At the r²SCAN level, Mg3PtPd8 (#166) shows a heat of formation of -0.31 eV atom⁻¹. At the r²SCAN level, FeRuGa (P1) (remark: doubtful: it includes the strain energy of another functional's geometry) shows a heat of formation of -0.04 eV atom⁻¹. According to HSE06, Ga2Al4As3Bi3 (#156) (remark: doubtful: it includes the strain energy of another functional's geometry) has a heat of formation of -0.22 eV atom⁻¹. According to SevenNet-l3i5 (machine-learned potential), BaRu2Ga5 (#71) (remark: doubtful: it relaxed to a cell whose proportions differ from the given one's by over 8%) has a heat of formation of -0.38 eV atom⁻¹. At the r²SCAN level, Ti5WCo4 (P4/mmm) shows a heat of formation of -0.22 eV atom⁻¹. According to GGA-PBEsol, Ta3W2Mo4 (#164) has a heat of formation of -0.13 eV atom⁻¹. At the r2SCAN+SOC level, Sc3Ir2Hg3 (P-62m) shows a heat of formation of -0.71 eV atom⁻¹. According to GGA-PBEsol, Mg2Ni10As3P (#5) has a heat of formation of -0.35 eV atom⁻¹. According to r²SCAN, TaCu5 (#123) has a heat of formation of 0.07 eV atom⁻¹. At the HSE06+D3(BJ) level, C8H18N2O4 (C2/m) (remark: doubtful: it includes the strain energy of another functional's geometry) shows a heat of formation of -0.47 eV atom⁻¹. According to SevenNet-0+D3(BJ) (machine-learned potential), C20H8S2 (#14) has a heat of formation of 0.00 eV atom⁻¹. At the SOGGA level, BaCaPt (#129) shows a heat of formation of -0.54 eV atom⁻¹. At the r²SCAN level, Al8N2AsP3Sb2 (#5) shows a heat of formation of -0.66 eV atom⁻¹. According to LDA, C32H26N2O4 (#2) (remark: doubtful: it includes the strain energy of another functional's geometry) has a heat of formation of -0.23 eV atom⁻¹. According to HSE06, Na4HgP2 (R-3m) (remark: doubtful: it includes the strain energy of another functional's geometry) has a heat of formation of -0.40 eV atom⁻¹. According to LDA, K3Cl2Br (#164) has a heat of formation of -2.09 eV atom⁻¹. At the LDA level, cinnabar (HgS) shows a heat of formation of -0.30 eV atom⁻¹. Measurements on it find a formation enthalpy of -57.7 kJ/mol (red (cinnabar)). According to r2SCAN+SOC, V3WTi2C6 (#164) has a heat of formation of -0.62 eV atom⁻¹. At the r2SCAN+SOC level, Au8In3Sn (#160) shows a heat of formation of -0.03 eV atom⁻¹. At the MS-B86bl level, Hf2Nb3MoN6 (#38) (remark: doubtful: it includes the strain energy of another functional's geometry) shows a heat of formation of -1.03 eV atom⁻¹. According to r²SCAN, Ba2SrAg3In9 (Fmm2) has a heat of formation of -0.45 eV atom⁻¹. According to GGA-PBEsol, Mg4Ag2Au4InHg (#10) has a heat of formation of -0.39 eV atom⁻¹. At the GGA-PBEsol level, HfPdPb (#216) shows a heat of formation of -0.48 eV atom⁻¹. According to LDA, AlBNSb (#156) (remark: doubtful: it includes the strain energy of another functional's geometry) has a heat of formation of -0.19 eV atom⁻¹. According to vdW-DF-C09, In4NPAs2 (#156) (remark: doubtful: it includes the strain energy of another functional's geometry) has a heat of formation of -0.03 eV atom⁻¹. According to PBE+U, Cs2CaV2O7 (#139) has a heat of formation of -2.42 eV atom⁻¹. According to r²SCAN, V2W2Mo3 (C2/m) has a heat of formation of -0.10 eV atom⁻¹. According to GGA-PBEsol, CaZn2O3 (#119) has a heat of formation of -1.91 eV atom⁻¹. At the HSE06 level, FeCo4Pt6Ni (Pmm2) (remark: doubtful: the cell isn't fully relaxed) shows a heat of formation of -0.50 eV atom⁻¹. According to PBEsol+D3(BJ), Ca2MgAg4Ga3 (#115) (remark: doubtful: it includes the strain energy of another functional's geometry) has a heat of formation of -0.28 eV atom⁻¹. At the r²SCAN level, V3SnC (#63) shows a heat of formation of -0.35 eV atom⁻¹. At the MS2 level, HfTi2Pt4Sb4 (#40) (remark: doubtful: it includes the strain energy of another functional's geometry) shows a heat of formation of -0.82 eV atom⁻¹.